Computed values

Formula; Symmetry; Method; Remark; Highest phonon wavenumber at q = 0 (without LO–TO splitting) [cm⁻¹]
hexagonal Na6 P4 W1; P63mc; r2SCAN; without LO-TO splitting; 434